Simulation summary

In2AlBO6 [#155] | revTPSS (remark: doubtful) | hole eff. mass (directional harmonic avg.) 2.819 mₑ
scandium gold tin germanide (Sc4Au4SnGe3) [#215] | AM05 (remark: doubtful: the gap is so narrow that the bands may be inverted) | hole eff. mass (directional harmonic avg.) 0.248 mₑ
B4P3N [#186] | DFT-PBEsol | hole eff. mass (directional harmonic avg.) 0.330 mₑ | formation energy referenced to the P63mc phases of BN and BP 270.8 meV per atom
Ga4AlAs2PSb2 [#8] | DFT (LDA) | hole eff. mass (directional harmonic avg.) 0.102 mₑ | formation energy referenced to the Cm phases of Ga4AlAs3Sb2 and Ga4AlP3Sb2 2.750 meV per atom
Cs2TiCl3Br3 [#160] | r2SCAN+rVV10 | hole eff. mass (directional harmonic avg.) 1.056 mₑ | shear modulus (VRH average) 8.33 GPa | VRH-averaged elastic modulus E 21.17 GPa | C11 28.14 GPa | C12 9.86 GPa
yttrium titanium tin oxide (Y4Ti3SnO14) [#166] | DFT-PBEsol (remark: doubtful) | hole eff. mass (directional harmonic avg.) 1.103 mₑ
rhombohedral BN, two-dimensional crystal, 1L nanosheet | TPSS | hole eff. mass (directional harmonic avg.) 0.635 mₑ
thallium tantalum niobium selenide (Tl6TaNbSe8) [#215] | DFT-r2SCAN (remark: doubtful) | hole eff. mass (directional harmonic avg.) 0.787 mₑ
cesium rubidium barium iodide (CsRb3Ba4I12) [#6] | vdW-DF-C09 | hole eff. mass (directional harmonic avg.) 0.975 mₑ
tin mercury selenide (SnHgSe2) [#8], two-dimensional crystal, 4 ML | PBE+D3(BJ) | hole eff. mass (directional harmonic avg.) 0.720 mₑ
ordered MoS1.5Se0.5 [#11] | optB88-vdW | hole eff. mass (directional harmonic avg.) 0.856 mₑ
In2GaScAl2N6 [Cm] | rVV10 | hole eff. mass (directional harmonic avg.) 0.578 mₑ
bulk Janus 3R-MoSSe, two-dimensional crystal, 2 ML | optB86b-vdW | hole eff. mass (directional harmonic avg.) 1.028 mₑ
BiSbSeTe2 [#12], two-dimensional crystal, 2 ML | BLYP+D3(BJ) | hole eff. mass (directional harmonic avg.) 0.337 mₑ
Ge3Sn2SiN8 [Pm] | DFT-PBEsol (remark: doubtful) | hole eff. mass (directional harmonic avg.) 3.569 mₑ
cubic perovskite NaZnF3 | SCAN (remark: doubtful) | hole eff. mass (directional harmonic avg.) 1.103 mₑ
ordered In0.75Ga0.25Te [#6], two-dimensional crystal, 3 ML | PBE+D3(BJ) | hole eff. mass (directional harmonic avg.) 0.859 mₑ
Mg2Cd2S2TeSe [#35] | DFT-PBEsol | hole eff. mass (directional harmonic avg.) 0.344 mₑ | formation energy referenced to the Pmm2 phases of MgCdSSe and MgCdSTe 5.887 meV per atom
GaAlAsSb [#160] | DFT-PBE | hole eff. mass (directional harmonic avg.) 0.134 mₑ
AlInPSb [#8] | PBE+D3(BJ) | hole eff. mass (directional harmonic avg.) 0.124 mₑ
MoSTe [#8] | rVV10 | hole eff. mass (directional harmonic avg.) 1.236 mₑ
α-MoO3 [#62], two-dimensional crystal, 1L nanosheet | rev-vdW-DF2 | hole eff. mass (directional harmonic avg.) 1.194 mₑ
SeS2 [#5] | r2SCAN+D3(BJ) (remark: doubtful: it relaxed to a cell whose proportions differ from the given one's by over 8%) | hole eff. mass (directional harmonic avg.) 0.628 mₑ | mixing energy relative to Se and S in the P3221 structure 24.25 meV per atom
Ga10AlInP10As2 [#1] | DFT-PBEsol | hole eff. mass (directional harmonic avg.) 0.208 mₑ | shear modulus (VRH average) 46.89 GPa | VRH-averaged elastic modulus E 116.1 GPa | frequency of the highest optical mode at Γ in the computed cell 458.6 cm^-1 | formation energy referenced to the Cm phases of Ga5AlP5As and Ga5InP5As -0.421 meV per atom